OH/H-terminated Si<sub>0.5</sub>Ge<sub>0.5</sub>(100) (OH on Si and H on Ge of each dimer, alternating sides along the row), Si atom (in Cl5Si2; bonded to 3 Cl and Si) of the adsorbed product of the step O-H* + Si2Cl6 → O-Si(SiCl3)Cl2* + HCl (SiCl3 = trichlorosilyl), adsorbed at an areal density of 0.82/nm² / PBEsol ΔSCF on r2SCAN+rVV10 geometries (remark: its lab check passed, but had no case like this; one random arrangement of the alloy; the product may have lower forms) / core-level Si 2p3/2 binding energy (from the vacuum level of the adsorbate-free surface, calibrated to one measured line) 107.59 eV / core-level Si 2p3/2 binding-energy shift (relative to the substrate's own line) 3.83 eV
β-Si<sub>3</sub>N<sub>4</sub> (10-10) surface without adsorbates, surface Si atom (bonded to 3 N, and to N of the adsorbate; 0.2 Å above the adsorbate-free surface's top heavy atom) beside intact adsorbed NH3, adsorbed at an areal density of 0.76/nm² / HSE06 ΔSCF on r2SCAN+rVV10 geometries (remark: its lab check passed, but had no case like this) / core-level Si 2p3/2 binding energy (from the vacuum level of the adsorbate-free surface, calibrated to one measured line) 108.38 eV / core-level Si 2p3/2 binding-energy shift (relative to the substrate's own line) 0.94 eV
bare NiSi(010), in the setting Pnma, whose b is the shortest axis, surface Si atom (bonded to 4 Ni and Si, and to Cl and W of the adsorbate; 0.1 Å above the adsorbate-free surface's top heavy atom) beside intact adsorbed WCl5, coverage 0.89 per nm² / RPBE ΔSCF on r2SCAN+rVV10 geometries (remark: its lab check passed, but had no case like this; the thin slab distorts; the surface is metastable, as it has a lower form; at best metastable, as a reacted form is lower) / core-level Si 2p3/2 binding energy (from the Fermi level, calibrated to one measured line) 100.06 eV / core-level Si 2p3/2 binding-energy shift (relative to the substrate's own line) 0.39 eV
bare C54-TiSi2(001), surface Si atom (bonded to H, Si and 4 Ti, and to Al of the adsorbate; 0.1 Å above the adsorbate-free surface's top heavy atom) beside reacted AlHMe2 (split into C2H6Al (on Si and Ti) and H (on Si and Ti)), coverage 0.64 per nm² / r2SCAN ΔSCF on r2SCAN+rVV10 geometries (remark: its lab check passed, but had no case like this; the thin slab distorts; the surface is metastable, as it has a lower form; other products may be lower) / core-level Si 2p3/2 binding energy (from the Fermi level, calibrated to one measured line) 99.24 eV / core-level Si 2p3/2 binding-energy shift (relative to the substrate's own line) 0.26 eV / initial-state part of the Si 2p3/2 shift (relative to the substrate's own line) 0.21 eV / final-state (screening) part of the Si 2p3/2 shift (relative to the substrate's own line) 0.05 eV